[r²SCAN] tetragonal Ca3YO4 [P4/mmm]: mass density = 4.13 g/cm^3, signed distance to the hull of all other phases (positive above) = 66 meV atom⁻¹, atomization energy per atom = 5.87 eV per atom, Fermi-level density of states = 0.15 per eV per atom
[r²SCAN] orthorhombic Ga2SnO4(100) slab [Ama2]: E_surf = 0.75 J/m²
[r2SCAN+U] NiCr3Ru4(BO3)8 [R-3]: bulk modulus B_0 = 209 GPa
[r²SCAN] orthorhombic Ca2Mg2ThGe3O12 [Ibca]: mass density = 5.19 g/cm^3, signed distance to the hull of all other phases (positive above) = 100 meV atom⁻¹, atomization energy per atom = 5.66 eV per atom
[r²SCAN] orthorhombic BaIrGe3 [Cmcm]: mass density = 8.33 g/cm^3, signed distance to the hull of all other phases (positive above) = -30 meV atom⁻¹, atomization energy per atom = 4.73 eV per atom, Fermi-level density of states = 0.33 per eV per atom
[r2SCAN+rVV10] tetragonal Cd3GeTe4(103) slab [I-42m]: E_surf = 0.34 J/m²
[PBEsol] monoclinic Sc3Ti3C5 [Cm]: average volume per atom = 12.3 Å³ per atom
[r²SCAN] orthorhombic palladium dioxide [Pbcn]: average volume per atom = 10.4 Å³ per atom